Computed values

| compound | symmetry | functional | result |
|---|---|---|---|
| AgBiS2 | R-3m | a fit to the RPA's screening (on r2SCAN's bands) | range-separation parameter μ 1.28 Å⁻¹ |
| Ac2GaLaN3 | Cmc21 | r2SCAN meta-GGA | shear modulus 45 GPa; Young's modulus E 116 GPa |